Calculated properties

Au5CuSn6 (P-31m), (11-20) surface, 3.7 Å film / r²SCAN / density of states within about 0.2 eV of the Fermi level: 0.474 states/eV per atom
(100) WTi3C4 surface (I4/mmm, #139), t_film = 10.7 Å / HSE / density of states within about 0.2 eV of the Fermi level: 0.217 states/eV per atom
(100) Ca2Pd2Bi surface (P4/mbm, #127), t_film = 11.6 Å / GGA-PBEsol (remark: doubtful) / density of states within about 0.2 eV of the Fermi level: 0.442 states/eV per atom
(100) Ca2CuO3 surface (Immm, #71), t_film = 9.7 Å / PBEsol+U / density of states within about 0.2 eV of the Fermi level: 0.214 states/eV per atom
SrMnGe (P4/nmm), (100) surface, 6.0 Å film / r²SCAN / density of states within about 0.2 eV of the Fermi level: 0.445 states/eV per atom / spin polarisation near the Fermi level: 20.81 % / largest spin moment on one atom: 3.004 μB
(110) Rh4CoAl5 surface (P4/mmm, #123), t_film = 8.3 Å / GGA-PBEsol / density of states within about 0.2 eV of the Fermi level: 0.455 states/eV per atom / spin polarisation near the Fermi level: -8.11 % / largest spin moment on one atom: 0.218 μB
(100) ZrMoN surface (P4/nmm, #129), t_film = 8.0 Å / r2SCAN+SOC / density of states within about 0.2 eV of the Fermi level: 0.648 states/eV per atom
(0001) Ni2Sn3 surface (R-3c, #167), t_film = 10.9 Å / EV93 / density of states within about 0.2 eV of the Fermi level: 0.641 states/eV per atom
HfSi2, (0001)-cut slab, thickness t ≈ 11 Å / HSEsol / density of states within about 0.2 eV of the Fermi level: 0.309 states/eV per atom
(001) Ag2Te2Se surface (C2/m, #12), t_film = 17.1 Å / HSE / density of states within about 0.2 eV of the Fermi level: 0.564 states/eV per atom
(11-20) LaCrAs2 surface (R-3m, #166), t_film = 8.0 Å / HSE / density of states within about 0.2 eV of the Fermi level: 0.181 states/eV per atom / spin polarisation near the Fermi level: 63.10 % / largest spin moment on one atom: 3.552 μB
TaSn3S4Se4 (Pm, #6), two-dimensional crystal, 1L / N12 (remark: doubtful) / density of states within about 0.2 eV of the Fermi level: 0.242 states/eV per atom
(100) Hf4RhPd surface (Cmmm, #65), t_film = 4.6 Å / GGA-PBEsol / density of states within about 0.2 eV of the Fermi level: 1.125 states/eV per atom
(10-10) Y2RuIn3 surface (P6_3/mmc, #194), t_film = 5.0 Å / GGA-PBEsol / density of states within about 0.2 eV of the Fermi level: 0.770 states/eV per atom
(11-20) Cu2HfP2 surface (P-3m1, #164), t_film = 9.4 Å / vdW-DF2 / density of states within about 0.2 eV of the Fermi level: 0.181 states/eV per atom
(11-20) BaAu3Si surface (R3m, #160), t_film = 13.5 Å / GGA-PBEsol (remark: doubtful: the cells may differ in a second way, such as a distortion that only some of them made, so their differences needn't come from the stated change) / density of states within about 0.2 eV of the Fermi level: 0.391 states/eV per atom
Mg2Zn3Al2 (C2/m), (110) surface, 11.1 Å film / optB88-vdW / density of states within about 0.2 eV of the Fermi level: 0.345 states/eV per atom
VMoSi (P-62m, #189) / r²SCAN / density of states within about 0.2 eV of the Fermi level: 0.446 states/eV per atom
MoGeSi (P4/mmm, #123) / TM / density of states within about 0.2 eV of the Fermi level: 0.120 states/eV per atom
LaAg2Al2 (P4/nmm, #129) / r2SCAN+D3(BJ)-ATM / density of states within about 0.2 eV of the Fermi level: 0.584 states/eV per atom
Sr2TaO4 (I4/mmm), (100) surface, 6.0 Å film / r2SCAN+D3(BJ)-ATM / density of states within about 0.2 eV of the Fermi level: 0.362 states/eV per atom
(11-20) HfZrCN surface (P3m1, #156), t_film = 8.0 Å / optB88-vdW / density of states within about 0.2 eV of the Fermi level: 0.381 states/eV per atom
Zr6CN2 (P-31m), (10-10) surface, 14.7 Å film / r²SCAN / density of states within about 0.2 eV of the Fermi level: 0.869 states/eV per atom
(001) ScTi3 surface (Cmcm, #63), t_film = 9.3 Å / TM / density of states within about 0.2 eV of the Fermi level: 1.541 states/eV per atom